Formula, Symmetry, Case, Theory, Remark, Result
free-standing 2H-WSe2 monolayer with an Ti interstitial inside the layer, -, -, r2SCAN+rVV10+SOC, the same atoms are lower as another defect; such values missed their lab check, charge-state transition level (−/2−) referenced to the VBM 2.07 eV; charge-state transition level (−/2−) under the CBM -0.66 eV; defect level ε(-1/-2) with respect to the vacuum level -3.01 eV
rutile SnO2, P42/mnm, "Ga on Sn's site next to a vacancy of O, in its lowest form at each charge", HSEsol, its two charges lie on unlike sites or axes; not checked against measurements, charge-state transition level (2+/+) referenced to the VBM 0.01 eV; pressure derivative of the (+2/+1) level position above the valence-band maximum -9 meV/GPa; pressure coefficient of the depth of the (+2/+1) charge transition level below the conduction band edge 63 meV/GPa
neighbouring C_B + V_N pair in unsupported monolayer h-BN, -, -, dielectric-dependent range-separated hybrid r2SCAN, an unsure charge correction; such values missed their lab check, charge-state transition level (−/2−) referenced to the VBM 7.49 eV; defect level ε(-1/-2) with respect to the vacuum level -0.35 eV
zinc-blende InP, F-43m, interstitial Pt, G₀W₀@r2SCAN + r2SCAN+rVV10 relaxation energies, "a lower state may be missing; spin-orbit coupling matters here, and is left out; less sure for a partly filled d or f shell; a charge may not be stable; not converged with the cell's size; not checked against measurements", charge-state transition level (2+/+) referenced to the VBM 0.02 eV
anatase titania, "I41/amd, No. 141", rhodium at the titanium position, HSE, less sure for a partly filled d or f shell; the host's gap is unsure, charge-state transition level (2+/+) referenced to the VBM 0.95 eV; charge-state transition level (2+/+) under the CBM 2.73 eV; charge-state transition level (+/0) referenced to the VBM 1.36 eV; charge-state transition level (+/0) under the CBM 2.33 eV; charge-state transition level (0/−) referenced to the VBM 2.04 eV; charge-state transition level (0/−) under the CBM 1.65 eV
C-for-Se substitution in a freestanding 1T-phase HfSe2 monolayer, -, -, r2SCAN+rVV10, "a shallow level, mostly set by the cell's size; depends on the cell's size; one charge is never the lowest in HSE06 (negative U); such values missed their lab check", charge-state transition level (−/2−) referenced to the VBM 0.49 eV; charge-state transition level (−/2−) under the CBM 0.47 eV; defect level ε(-1/-2) with respect to the vacuum level -5.41 eV
Se-for-S substitution in a freestanding 1T-phase SnS2 monolayer, -, -, r2SCAN+rVV10+SOC, such values missed their lab check, charge-state transition level (2+/0) referenced to the VBM -0.28 eV; charge-state transition level (2+/0) under the CBM 2.23 eV; defect level ε(+2/0) with respect to the vacuum level -7.39 eV
substitutional Ti on the Mo site in freestanding 2H-MoTe2 monolayer, -, -, HSE, a charge is only barely stable; such values missed their lab check, charge-state transition level (+/0) referenced to the VBM 0.04 eV; charge-state transition level (+/0) under the CBM 1.53 eV; defect level ε(+1/0) with respect to the vacuum level -5.18 eV